Simulation summary

the reaction MoOBr* → MoBr* + O* on Mo(110) | r2SCAN+rVV10//rev-vdW-DF2 (remark: this method puts whole depositions too far uphill) | energy of reaction with all species adsorbed separately -0.04 eV
the reaction Ru(CH3)(CO)* → Ru(CO)* + CH3* on Ru(0001) | rev-vdW-DF2 (remark: this method puts whole depositions too far uphill) | energy of reaction with all species adsorbed separately -0.01 eV
clean Cu(111) surface, reaction Cu(hfac)2 → Cu(hfac)* + hfac* (Cu(hfac)2 = bis(hexafluoroacetylacetonato)copper), supercell area of 1.48 nm² | rev-vdW-DF2//r2SCAN+rVV10 (remark: not checked against measurements) | reaction energy from the separated reactants to the adsorbed products, with the surface annealed -1.67 eV
BPSG oxide with atomic ratios B/Si = 3/14 and P/Si = 2/14 (simulation cell Si28B6P4O75), reaction P-O + H2 → P-H + H-O of one molecule with one P-O bond, minimum encountered when sampling such bonds | rev-vdW-DF2 on r2SCAN+rVV10 geometries (remark: the same calculation in r2SCAN+rVV10 missed its lab check on reaction energies; the glass is a bond-switching model) | product-state energy with the free molecule plus empty glass as the zero of energy (negative = more stable) -0.14 eV
breakup of surface-bound SiH2 into surface-bound SiH and H fragments on (021)-oriented, Si-terminated C49 TiSi2 (crystal axes chosen so that a < c < b) | rev-vdW-DF2 (remark: not checked against measurements) | energy of reaction with all species adsorbed separately -0.49 eV
amorphous HfO2 film surface with an areal OH density of 6.7/nm², reaction MoO2Cl2 → MoO2Cl* + Cl* at a full inhibitor layer of acetylacetone (enol) (bound by Hacac + OH* → C5H7O2* + H2O; 3.3 per nm²), supercell area of 1.19 nm² | HSE06-D3(BJ)//r2SCAN+rVV10 (remark: not checked against measurements; a surface atom is drawn up, over an unknown barrier; one patch of a glass that a learned potential made) | E(adsorbed products) − E(separated reactants) -0.53 eV
β-Si3N4(0001) terminated with 6.0 NH2 and 6.0 NH groups per nm², reaction N-H* + N-Hf(NEtMe)3* → (N)2Hf(NEtMe)2* + HNEtMe (later ligand exchange; following N-H* + Hf(NEtMe)4 → N-Hf(NEtMe)3* + HNEtMe; the grafted Hf is bonded to one NH and one NH2 of the surface), surface supercell of 1.50 nm² | RPBE//r2SCAN+rVV10 (remark: not checked against measurements) | overall reaction energy, products separated -0.64 eV | reaction energy to separated products at the most favourable site found -0.72 eV | surface reaction energy excluding product desorption 0.18 eV | desorption energy of the gaseous product -0.82 eV
bare W(110), reaction AlMe2(OiPr) → AlMe(OiPr)* + Me* (AlMe2(OiPr) = isopropoxodimethylaluminium) at a full inhibitor layer of bis(dimethylamino)dimethylsilane (bound by SiMe2(NMe2)2 → SiC4H12N* + C2H6N*; 1.3 per nm²), 1.48 nm² cell | r2SCAN+rVV10 (remark: not checked against measurements; other bonds change too; the inhibitors move aside, over an unknown barrier) | E(adsorbed products) − E(separated reactants) -1.29 eV
reaction AlCpCl* → AlCl* + (Cp)* on Al-terminated θ-CuAl2(001) | optB88-vdW//rev-vdW-DF2 (remark: this method puts whole depositions too far uphill) | energy of reaction with all species adsorbed separately 0.07 eV
SiH3(a) → SiH2(a) + H(a) on the Si-terminated (111) face of NiSi2 | RPBE//rev-vdW-DF2 (remark: not checked against measurements) | energy of reaction with all species adsorbed separately 0.11 eV
α-cristobalite SiO2(101) surface with 4.9 single silanol groups/nm², reaction O-AlBr2* + H → O-AlBr* + HBr (ligand's removal by a hydrogen atom; following O-H* + AlBr3 → O-AlBr2* + HBr; the grafted Al is bonded to one O and one OH of the surface), simulation cell of area 1.63 nm² | r2SCAN+rVV10 (remark: not checked against measurements) | ΔE from infinitely separated reactants to infinitely separated products 0.89 eV | ΔE (separated reactants → adsorbed products, before desorption) 0.56 eV | desorption energy of the gas-phase product 0.33 eV
the reaction Rh(cyclo[CCHCHCHCH])(CO)2* → Rh(CO)2* + cyclo[CCHCHCHCH]* on Rh(111) | rev-vdW-DF2 (remark: this method puts whole depositions too far uphill; a ligand is bound by another atom than usual) | energy of reaction with all species adsorbed separately 0.72 eV
Si(100)-(2×1), with one H on each dimer atom, etch step (*Si)2(*SiH)SiH + H(g) → (*Si)(*SiH)SiH2 + *Si (H• breaking the Si-Si back bond; doped with As; As in place of a subsurface Si, two bonds from the site), 1.18 nm² cell | HSE06-D3(BJ)//r2SCAN+rVV10 (remark: not checked against measurements; a state is metallic, and so sensitive to the k-mesh; for very heavy doping, and the dopant's effect is uncertain by about 0.1 eV; its electronic state is in doubt) | product energy relative to the separated reactants -1.80 eV
Ti(NH2)F4* → Ti(HF)(NH)F3* on N/Ti-terminated TiN(100) | RPBE//rev-vdW-DF2 (remark: this method puts whole depositions too far uphill) | energy of reaction with all species adsorbed separately 1.63 eV
otherwise clean Si(111)-2×2 with adatoms, reaction H* + H* → H2(g) (recombinative desorption) at an adatom and the nearest rest atom (Si-H and Ge-H), 1.54 nm² cell | r2SCAN+rVV10 (remark: not checked against measurements) | overall reaction energy, products separated 1.24 eV | surface reaction energy excluding product desorption 1.18 eV | desorption energy of the gaseous product 0.06 eV
the reaction AlCl* + H* → Al* + HCl* on Ir(111) | r2SCAN+rVV10//rev-vdW-DF2 (remark: this method puts whole depositions too far uphill) | energy of reaction with all species adsorbed separately 2.35 eV
CNH2_ad → CNH_ad + H_ad on PtSi (011) (Si-terminated, axes b < a < c) | r2SCAN+rVV10//rev-vdW-DF2 (remark: not checked against measurements; the surface itself rearranges) | energy of reaction with all species adsorbed separately -0.01 eV
OH-terminated a-InGaZnO4, 6.9 OH/nm², etch step *Ga + *OH + HF(g) + NH3(g) → *Ga-F + H2O(g) + NH3(g) (HF turning OH into H2O, with NH3 as the proton's relay, with its F going to Ga), cell area 1.16 nm² | r2SCAN+rVV10 (remark: not checked against measurements; one patch of a glass that a learned potential made; the product is barely a minimum; the surface is metastable, as it has a lower form) | reaction energy before product desorption, relative to the separated reactants -1.82 eV | total desorption energy of both gaseous products 1.49 eV
the reaction SiHI2* → SiI2* + H* on Ni-terminated δ-Ni2Si(100) (axes b < a < c) | RPBE//rev-vdW-DF2 (remark: not checked against measurements; a bond is so stretched that an adsorbate may be little more than its pieces) | energy of reaction with all species adsorbed separately 0.16 eV
organosilicate glass (SiCOH) with one methyl group to each Si (modelled as Si22C22O33H66), reaction Si-CH3 + HCl → Si-Cl + CH4 of one molecule with one Si-CH3 bond, at one 1.84 Å bond picked as typical, with the attacked Si bonded to 3 O and 1 C, and the leaving C to 3 H and 1 Si at angles of 109°, 112° and 112° to the bond | rev-vdW-DF2 on r2SCAN+rVV10 geometries (remark: the same calculation in r2SCAN+rVV10 missed its lab check on reaction energies; the glass is a bond-switching model) | E_products − E_reactants (free molecule and empty glass as reactants, byproduct removed to the gas phase) -1.02 eV
the reaction SiFI2* → SiI2* + F* on Si-terminated tetragonal WSi2(112) | r2SCAN+rVV10//rev-vdW-DF2 (remark: not checked against measurements; the surface itself rearranges; a pose with a barely broken bond is lower) | energy of reaction with all species adsorbed separately -0.38 eV
SiH2Cl2_ad → SiH2Cl_ad + Cl_ad on IrSi (011) (Si-terminated, axes b < a < c) | optB88-vdW//rev-vdW-DF2 (remark: not checked against measurements) | energy of reaction with all species adsorbed separately -1.59 eV
CH2OH(a) → HCHO(a) + H(a) on the Si-terminated (10-12) face of TaSi2 | RPBE//rev-vdW-DF2 (remark: not checked against measurements; the surface itself rearranges) | energy of reaction with all species adsorbed separately -0.43 eV
dissociation of adsorbed Ni(CH3N(CH2)CH2CH2N(CH3)CH3)Cl2 into adsorbed NiCl2 and adsorbed CH3N(CH2)CH2CH2N(CH3)CH3 on Ni/Si-terminated NiSi(111) | rev-vdW-DF2 (remark: this method puts whole depositions too far uphill) | energy of reaction with all species adsorbed separately -0.26 eV
Si(001) surface with a 2×1 surface unit cell and H termination, reaction Sn (second layer) + Si (top layer) → Sn (top layer) + Si (second layer) (direct exchange between the top two layers; the two bonded atoms swap places directly, with no adatom or vacancy to help), surface supercell of 2.36 nm² | r2SCAN+rVV10 (remark: not checked against measurements) | reaction energy, E(products) − E(reactants) 0.04 eV
a-SiCN:H (39 at.% H, Si36N22C28H54), reaction Si-C + CH3OH → Si-OCH3 + H-C of one molecule with one Si-C bond, single site selected for a low product, r(Si–C) = 1.89 Å, 1 H + 1 N + 2 C on the attacked Si, 1 H + 3 Si on the leaving C, angles to the bond 90°/110°/146° | r2SCAN on r2SCAN+rVV10 geometries (remark: the same calculation in r2SCAN+rVV10 missed its lab check on reaction energies; the glass is a bond-switching model) | product-state energy with the free molecule plus empty glass as the zero of energy (negative = more stable) -1.93 eV